DFT results

| compound | space group | case | theory | remark | result |
|---|---|---|---|---|---|
| monoclinic gallium oxide | - | indium substitutional on gallium paired with a calcium substitutional on gallium, charge +1, spin 1, on the Ga site with 6 O at a mean 2.00 Å and the Ga site with 6 O at a mean 2.00 Å, about C1 symmetry, nucleus: Ga with 6 O at 1.93 to 2.07 Å, 5.26 Å from the atom with the most spin | DD-PBE0 on HSE06 geometries | - | nuclear quadrupole coupling constant (NQCC) of gallium-69 16.5 MHz; local spin population from Voronoi analysis -0.005 electrons |
| wurtzite GaN | P63mc | Be on Ga's site next to Fe on Ga's site, charge -1, spin 5/2, about C1 symmetry, nucleus: Ga with 4 N at 1.94 to 1.96 Å, 3.21 Å from the atom with the most spin, mean of 2 alike | hybrid DFT (HSE06) | - | nuclear quadrupole coupling constant (NQCC) of gallium-69 2.50 MHz; quadrupole asymmetry parameter 0.88; local spin population from Voronoi analysis 0.008 electrons; atomic s spin population ρs (PAW sphere) 0.002 electrons; PAW-sphere p spin population of the atom 0.004 electrons; atomic d spin population ρd (PAW sphere) 0.003 electrons |
| InGaZnO₄ (IGZO) | P2/m | tungsten substitutional on indium paired with a magnesium substitutional on zinc, Ga and Zn ordered in rows, charge +1, spin 1, on the In site with 6 O at a mean 2.19 Å, about C1 symmetry, nucleus: Ga with 5 O at 1.86 to 2.16 Å, 3.6 Å from the atom with the most spin | PBEsol on HSE06 geometries | sensitive to the k-mesh | nuclear quadrupole coupling constant (NQCC) of gallium-69 15.5 MHz; local spin population from Voronoi analysis 0.002 electrons |